Calculated properties

At the ωB97M-V//ωB97X-D3(BJ) level, the gas-phase dissociation CHCl3⁺ → CHCl2 + Cl⁺ (remark: not checked against measurements; may be wrong, to judge by measurements) shows a reaction energy for dissociation at 0 K of 5.08 eV.
According to r2SCAN with semicore states, a Ga atom (bonded to 4 O at 1.84 to 1.87 Å) in amorphous oxide of In and Ga in the atomic ratio 1:2 (non-defective cell, melt-quench realization 1) (remark: such values missed their lab check; a learned potential made the glass) has a NQCC C_Q for Ga-71 of -20.8 MHz.
At the r²SCAN level, polar orthorhombic (Pca21) Hf0.5Zr0.5O2 with Al on 6.25% of the cation sites and W on 3.12% of the cation sites (stress-free, one quasi-random Zr15Hf14Al2WO64 cell) (remark: not checked against measurements) shows a mean electronic dielectric constant of 4.82.
At the transition-state theory on RPBE level, a single Ag adatom on the Ni(111) surface (remark: the same calculation in r2SCAN+rVV10 missed its lab check on barriers; only a scale, as the barrier is under 3 kT) shows a hop frequency per pathway in the easiest direction at 25 °C of 1.9e+11 s⁻¹, a hop frequency per pathway in the easiest direction at 100 °C of 2.7e+11 s⁻¹, a hop frequency per pathway in the easiest direction at 250 °C of 3.9e+11 s⁻¹ and a hop frequency per pathway in the easiest direction at 400 °C of 4.9e+11 s⁻¹.